First-principles data

With r2SCAN+rVV10, we obtain for BaAg2GaTe4 in I-42m, #121 a Fermi-level density of states of 0.42 per eV per atom.

With DFT (r2SCAN), we obtain for L21 Ru2CrAl a Fermi-level density of states of 0.72 per eV per atom.

With DFT (r2SCAN), we obtain for Mg2PtZn6 in P-3m1 a Fermi-level density of states of 0.32 per eV per atom.

With DFT (r2SCAN), we obtain for La2Mg3Ni2Ga in Cm, #8 a Fermi-level density of states of 0.41 per eV per atom.